{"formula": "2H-AlN", "case": "Ca(Al)–v(N) pair, charge -1, spin 1/2, about C1 symmetry, nucleus: Ca with 4 N at 2.20 to 2.95 Å, part of the defect, 2.94 Å from the atom with the most spin", "xc": "PBEsol on HSE06 geometries", "calcium-43 NQCC [MHz]": 1.42, "Voronoi atomic spin population ρ [electrons]": 0.140}
{"formula": "monoclinic HfO2", "sg": "P21/c", "case": "Ca on Hf's site next to N on O's site, charge 0, spin 1/2, on the O site with 3 Hf at a mean 2.08 Å, about C1 symmetry, nucleus: Ca with 6 O at 2.18 to 2.38 Å and 1 N at 2.43 Å, part of the defect, 2.43 Å from the atom with the most spin", "xc": "r2SCAN on HSE06 geometries", "calcium-43 NQCC [MHz]": -3.91, "Voronoi atomic spin population ρ [electrons]": 0.027}